| crystal | case | method | remark | Bader charge of Ru (ground state) [e] | Bader charge of Ru (with the core hole, counting its charge) [e] | range of the initial-state Ru 3d5/2 shifts over the like atoms (highest less lowest) [eV] |
|---|---|---|---|---|---|---|
| adsorbate-free Ru(0001) | surface Ru atom (bonded to 9 Ru, and to O of the adsorbate; 0.1 Å above the adsorbate-free surface's top heavy atom; one of 5 alike) beside reacted O3 (split into 3 × O (on Ru)), surface coverage 0.99 nm⁻² | r²SCAN on r²SCAN+rVV10 geometries | other products may be lower | 0.23 | -0.07 | 0.14 |